DFT results

Compound	System	Theory	Remark	Result
freestanding (100)-oriented antipolar Pbca ZrO2 thin film with a thickness of 6 cation layers	indexed on a 10.1 × 5.3 × 5.1 Å cell, with 2 HF taken up on each face per 27 Å² cell	r2SCAN+rVV10	not checked against measurements; the bare film is only metastable	mean HF uptake energy per molecule, relative to the adsorbate-free film (negative if downhill) -2.455 eV
freestanding (100)-oriented antipolar Pbca Hf0.5Zr0.5O2 thin film with a thickness of 6 cation layers	indexed on a 10.0 × 5.2 × 5.1 Å cell, Hf and Zr in alternate planes, with 1 × (3 O replaced by 2 N) on each face per 27 Å² cell	LDA on r2SCAN+rVV10 geometries	not checked against measurements; the bare film is only metastable	ΔE per 3 O → 2 N substitution (vs. bare film, NH3 in, H2O out, negative if favorable) 4.991 eV
cubic-derived (Fm-3m) HfO2 (111) film with 5 layers of metal ions and vacuum on both sides	with 2 × (O replaced by 2 F) on each face per 44 Å² cell	one-shot HSE06 on r2SCAN+rVV10 orbitals and geometries	not checked against measurements; the film left that phase as it relaxed, and what it became depends on the search; the bare film was held to its symmetry	ΔE_rxn per O exchanged for 2 F (clean-slab reference, HF consumed, H2O formed, negative if favored) -2.410 eV